Within HSE06 ΔSCF on r2SCAN+rVV10 geometries, a surface Y atom (bonded to 5 O, and to O of the adsorbate; 1.0 Å below the adsorbate-free surface's top heavy atom) beside reacted MoO2Cl2 (split into ClMoO2 (on O and Y) and Cl (on Y)) on Y2O3(111) (bixbyite, clean surface) (surface coverage 0.52 nm⁻²) (remark: its lab check passed, but had no case like this; other products may be lower; less sure for a transition metal in a compound) is found to have a ΔEB(Y 3d5/2) relative to the substrate line of 0.49 eV.